Simulation summary

PBEsol+U+V gives Ir1 Na1 O6 Sr2 (P21/c, No. 14) (element: Ir) a mean Hubbard parameter U from linear-response calculations of 5.02 eV, an average metal–ligand intersite Hubbard V from linear response of 1.25 eV and a d-orbital contribution to the valence band maximum from PBEsol+U+V of 16 %.
DFT (LDA) gives O1 Sn1 Ti3 (Cmcm, No. 63) a crystallographic density D_x of 6.55 g/cm^3, a signed distance to the hull of all other phases (positive above) of 16 meV per atom and an electronic DOS g(E_F) of 0.75 per eV per atom.